Simulation summary

Ba$_4$Zr$_2$SnPbO$_{12}$ (space group I4/mmm) by revPBE -> excess enthalpy over a mechanical mixture of P4/mmm Ba$_2$ZrPbO$_6$ and P4/mmm Ba$_2$ZrSnO$_6$ -1.102 meV per atom